formula & space group & functional & result \\
\hline
hexagonal Ni$_3$Ge & P6$_3$/mmc, hexagonal & DFT (r2SCAN) & nickel 3d density of states at the Fermi energy per eV per nickel atom 0.57; germanium 4s density of states at the Fermi energy per eV per germanium atom 0.043; germanium 4p density of states at the Fermi energy per eV per germanium atom 0.21 \\
Hf4AlAs & I422 & DFT (r2SCAN) & hafnium 5d density of states at the Fermi energy per eV per hafnium atom 0.42; aluminum 3p density of states at the Fermi energy per eV per aluminum atom 0.13; arsenic 4s density of states at the Fermi energy per eV per arsenic atom 0.007; arsenic 4p density of states at the Fermi energy per eV per arsenic atom 0.038 \\
trigonal V$_4$Mn$_2$Fe$_3$ & P-3m1, trigonal & DFT (r2SCAN) & vanadium 3d density of states at the Fermi energy per eV per vanadium atom 0.45; manganese 3d density of states at the Fermi energy per eV per manganese atom 0.33; iron 3d density of states at the Fermi energy per eV per iron atom 0.28 \\
monoclinic In$_3$SnBi & C2/m, monoclinic & r²SCAN+rVV10 & indium 5s density of states at the Fermi energy per eV per indium atom 0.092; indium 5p density of states at the Fermi energy per eV per indium atom 0.33; tin 5s density of states at the Fermi energy per eV per tin atom 0.078; tin 5p density of states at the Fermi energy per eV per tin atom 0.39; bismuth 6s density of states at the Fermi energy per eV per bismuth atom 0.044; bismuth 6p density of states at the Fermi energy per eV per bismuth atom 0.43 \\
ScPdCuAu & F-43m & DFT (r2SCAN) & scandium 3d density of states at the Fermi energy per eV per scandium atom 0.72; palladium 4d density of states at the Fermi energy per eV per palladium atom 0.16; copper 3d density of states at the Fermi energy per eV per copper atom 0.082; gold 5d density of states at the Fermi energy per eV per gold atom 0.077 \\
tetragonal HfMo$_2$ & I4/mmm, tetragonal & DFT (r2SCAN) & hafnium 5d density of states at the Fermi energy per eV per hafnium atom 0.54; molybdenum 4d density of states at the Fermi energy per eV per molybdenum atom 0.47 \\
cubic VMnFeIr & F-43m, cubic & DFT (r2SCAN) & vanadium 3d density of states at the Fermi energy per eV per vanadium atom 0.46; manganese 3d density of states at the Fermi energy per eV per manganese atom 0.18; iron 3d density of states at the Fermi energy per eV per iron atom 0.40; iridium 5d density of states at the Fermi energy per eV per iridium atom 0.18 \\
tetragonal TiV$_3$Mo$_4$ & P4/mmm, tetragonal & DFT (r2SCAN) & titanium 3d density of states at the Fermi energy per eV per titanium atom 1.11; vanadium 3d density of states at the Fermi energy per eV per vanadium atom 0.89; molybdenum 4d density of states at the Fermi energy per eV per molybdenum atom 0.82 \\
cubic Ta$_6$NbGa & Pm-3, cubic & DFT (r2SCAN) & tantalum 5d density of states at the Fermi energy per eV per tantalum atom 0.66; niobium 4d density of states at the Fermi energy per eV per niobium atom 0.62; gallium 4s density of states at the Fermi energy per eV per gallium atom 0.015; gallium 4p density of states at the Fermi energy per eV per gallium atom 0.096 \\
tetragonal LaCu$_2$InSn & P4/nmm, tetragonal & DFT (r2SCAN) & lanthanum 5d density of states at the Fermi energy per eV per lanthanum atom 0.74; lanthanum 4f density of states at the Fermi energy per eV per lanthanum atom 0.084; copper 3d density of states at the Fermi energy per eV per copper atom 0.11; indium 5s density of states at the Fermi energy per eV per indium atom 0.038; indium 5p density of states at the Fermi energy per eV per indium atom 0.38; tin 5s density of states at the Fermi energy per eV per tin atom 0.024 \\
monoclinic Hf$_2$ZrPd$_4$As$_4$ & Pm, monoclinic & DFT (r2SCAN) & hafnium 5d density of states at the Fermi energy per eV per hafnium atom 0.18; zirconium 4d density of states at the Fermi energy per eV per zirconium atom 0.12; palladium 4d density of states at the Fermi energy per eV per palladium atom 0.055; arsenic 4s density of states at the Fermi energy per eV per arsenic atom 0.004; arsenic 4p density of states at the Fermi energy per eV per arsenic atom 0.053 \\
tetragonal FeRh$_5$Zn$_2$ & I4/mmm, tetragonal & DFT (r2SCAN) & iron 3d density of states at the Fermi energy per eV per iron atom 0.32; rhodium 4d density of states at the Fermi energy per eV per rhodium atom 0.74; zinc 3d density of states at the Fermi energy per eV per zinc atom 0.016 \\
rhombohedral Ag$_7$NiF$_{12}$ & R-3, rhombohedral & r²SCAN+U & silver 4d density of states at the Fermi energy per eV per silver atom 0.54; nickel 3d density of states at the Fermi energy per eV per nickel atom 0.039; fluorine 2p density of states at the Fermi energy per eV per fluorine atom 0.15 \\
cubic Sr$_4$CaTa$_3$O$_{12}$ & Im-3m, cubic & DFT (r2SCAN) & strontium 4d density of states at the Fermi energy per eV per strontium atom 0.068; calcium 3d density of states at the Fermi energy per eV per calcium atom 0.18; tantalum 5d density of states at the Fermi energy per eV per tantalum atom 1.26; oxygen 2p density of states at the Fermi energy per eV per oxygen atom 0.058 \\
Cr5Rh6Pd & Immm & DFT (r2SCAN) & chromium 3d density of states at the Fermi energy per eV per chromium atom 0.69; rhodium 4d density of states at the Fermi energy per eV per rhodium atom 0.66; palladium 4d density of states at the Fermi energy per eV per palladium atom 0.40 \\
tetragonal LaPt$_2$P$_2$ & P4/nmm, tetragonal & DFT (r2SCAN) & lanthanum 5d density of states at the Fermi energy per eV per lanthanum atom 0.21; lanthanum 4f density of states at the Fermi energy per eV per lanthanum atom 0.063; platinum 5d density of states at the Fermi energy per eV per platinum atom 0.23; phosphorus 3p density of states at the Fermi energy per eV per phosphorus atom 0.22 \\
hexagonal RuTa$_3$S$_6$ & P6$_3$22, hexagonal & DFT (r2SCAN) & ruthenium 4d density of states at the Fermi energy per eV per ruthenium atom 1.07; tantalum 5d density of states at the Fermi energy per eV per tantalum atom 0.42; sulfur 3p density of states at the Fermi energy per eV per sulfur atom 0.16 \\
tetragonal Ba$_2$MnAu$_3$Sb$_4$ & P-4m2, tetragonal & r²SCAN+rVV10 & barium 5d density of states at the Fermi energy per eV per barium atom 0.089; manganese 3d density of states at the Fermi energy per eV per manganese atom 0.086; gold 5d density of states at the Fermi energy per eV per gold atom 0.048; antimony 5s density of states at the Fermi energy per eV per antimony atom 0.023; antimony 5p density of states at the Fermi energy per eV per antimony atom 0.18 \\
orthorhombic Y$_6$Zn$_5$In & Immm, orthorhombic & DFT (r2SCAN) & yttrium 4d density of states at the Fermi energy per eV per yttrium atom 1.34; zinc 3d density of states at the Fermi energy per eV per zinc atom 0.023; indium 5s density of states at the Fermi energy per eV per indium atom 0.028; indium 5p density of states at the Fermi energy per eV per indium atom 0.32 \\
LaBi5 & Cmmm & r²SCAN+rVV10 & lanthanum 5d density of states at the Fermi energy per eV per lanthanum atom 0.41; lanthanum 4f density of states at the Fermi energy per eV per lanthanum atom 0.18; bismuth 6s density of states at the Fermi energy per eV per bismuth atom 0.028; bismuth 6p density of states at the Fermi energy per eV per bismuth atom 0.45 \\
Rh5PdPt6 & Immm & DFT (r2SCAN) & rhodium 4d density of states at the Fermi energy per eV per rhodium atom 1.86; palladium 4d density of states at the Fermi energy per eV per palladium atom 1.03; platinum 5d density of states at the Fermi energy per eV per platinum atom 1.17 \\
monoclinic PdAgZn$_3$ & P2$_1$/m, monoclinic & DFT (r2SCAN) & palladium 4d density of states at the Fermi energy per eV per palladium atom 0.16; silver 4d density of states at the Fermi energy per eV per silver atom 0.038; zinc 3d density of states at the Fermi energy per eV per zinc atom 0.005 \\
Gd2Fe12P7 & Pm & DFT (r2SCAN) & gadolinium 5d density of states at the Fermi energy per eV per gadolinium atom 0.25; gadolinium 4f density of states at the Fermi energy per eV per gadolinium atom 0.032; iron 3d density of states at the Fermi energy per eV per iron atom 0.66; phosphorus 3p density of states at the Fermi energy per eV per phosphorus atom 0.11 \\
Ti4HgCdN2 & P-6m2 & DFT (r2SCAN) & titanium 3d density of states at the Fermi energy per eV per titanium atom 0.79; mercury 5d density of states at the Fermi energy per eV per mercury atom 0.030; cadmium 4d density of states at the Fermi energy per eV per cadmium atom 0.015; nitrogen 2p density of states at the Fermi energy per eV per nitrogen atom 0.044 \\
monoclinic La$_6$Au$_2$PN & P2$_1$/c, monoclinic & r²SCAN+rVV10 & lanthanum 5d density of states at the Fermi energy per eV per lanthanum atom 0.83; lanthanum 4f density of states at the Fermi energy per eV per lanthanum atom 0.067; gold 5d density of states at the Fermi energy per eV per gold atom 0.062; phosphorus 3p density of states at the Fermi energy per eV per phosphorus atom 0.071; nitrogen 2p density of states at the Fermi energy per eV per nitrogen atom 0.051 \\
monoclinic Ba$_3$Pd$_2$As$_4$ & C2/m, monoclinic & r²SCAN+rVV10 & barium 5d density of states at the Fermi energy per eV per barium atom 0.22; palladium 4d density of states at the Fermi energy per eV per palladium atom 0.32; arsenic 4s density of states at the Fermi energy per eV per arsenic atom 0.017; arsenic 4p density of states at the Fermi energy per eV per arsenic atom 0.44 \\
tetragonal Ba$_2$MgPd$_3$Sn$_4$ & P-4m2, tetragonal & DFT (r2SCAN) & barium 5d density of states at the Fermi energy per eV per barium atom 0.52; palladium 4d density of states at the Fermi energy per eV per palladium atom 0.27; tin 5s density of states at the Fermi energy per eV per tin atom 0.051; tin 5p density of states at the Fermi energy per eV per tin atom 0.64 \\
CrFe4Pt & F-43m & DFT (r2SCAN) & chromium 3d density of states at the Fermi energy per eV per chromium atom 0.42; iron 3d density of states at the Fermi energy per eV per iron atom 0.48; platinum 5d density of states at the Fermi energy per eV per platinum atom 0.23 \\
Mn2Fe & Cmcm & DFT (r2SCAN) & manganese 3d density of states at the Fermi energy per eV per manganese atom 0.52; iron 3d density of states at the Fermi energy per eV per iron atom 0.47 \\
AcPdSi3 & I4mm & DFT (r2SCAN) & actinium 6d density of states at the Fermi energy per eV per actinium atom 0.18; actinium 5f density of states at the Fermi energy per eV per actinium atom 0.090; palladium 4d density of states at the Fermi energy per eV per palladium atom 0.11; silicon 3p density of states at the Fermi energy per eV per silicon atom 0.19 \\
hexagonal Ti$_3$Nb$_2$Ge$_3$ & P6$_3$/mcm, hexagonal & DFT (r2SCAN) & titanium 3d density of states at the Fermi energy per eV per titanium atom 1.07; niobium 4d density of states at the Fermi energy per eV per niobium atom 0.77; germanium 4s density of states at the Fermi energy per eV per germanium atom 0.012; germanium 4p density of states at the Fermi energy per eV per germanium atom 0.063 \\
cubic ScNiPtAl & F-43m, cubic & DFT (r2SCAN) & scandium 3d density of states at the Fermi energy per eV per scandium atom 0.32; nickel 3d density of states at the Fermi energy per eV per nickel atom 0.43; platinum 5d density of states at the Fermi energy per eV per platinum atom 0.20; aluminum 3p density of states at the Fermi energy per eV per aluminum atom 0.24 \\